Compound; Symmetry; Method; Result
ScAg8Zn2; C2/m; r2SCAN meta-GGA; shortest nearest-neighbor distance 2.720 Å
La3Pd; Cmcm; DFT (PBEsol); bulk modulus 36 GPa